Simulation summary

NaMn2InS4 (space group #121) by SevenNet-l3i5 (machine-learned potential) -> mean atomic volume 24.4 A^3/atom
ordered Ba0.8Ca0.2O (space group #139), (100) in-plane biaxial strain of +1.6% by PET-OMat-S+D3(BJ) (machine-learned potential) -> mean atomic volume 20.7 A^3/atom
LaScPb (space group I4/mmm) by DFT (PBE) -> mean atomic volume 30.7 A^3/atom
MoReS2Se2 (space group P-6m2) by PBE+D3(BJ)+SOC -> mean atomic volume 18.0 A^3/atom
InAlBi2 (space group P-4m2), +0.8% biaxial strain in the (001) plane by revPBE -> mean atomic volume 37.6 A^3/atom
CoIn2TiN4 (space group P-6m2) by DFT (PBEsol) -> mean atomic volume 12.9 A^3/atom
InGa4AlN6 (space group #156) by DFT-LDA -> mean atomic volume 11.7 A^3/atom
ordered Mg0.25Cd0.25Zn0.5Te (space group #8) by DFT (PBEsol) -> mean atomic volume 30.6 A^3/atom
TaVN2 (space group #187), P-6m2 chemical order, 33% hetero-pairs by DFT (r2SCAN) -> mean atomic volume 11.4 A^3/atom
Mg4HfSiO8 (space group C2/m), at 16 GPa by MACE-MPA-0 (machine-learned potential) -> mean atomic volume 10.1 A^3/atom
A15 Mo3Al (space group #223), (001) in-plane biaxial strain of -2.4% by EAM (force field) -> mean atomic volume 15.9 A^3/atom
Cu3Al (space group Pmmn) by DFT-LDA -> mean atomic volume 11.5 A^3/atom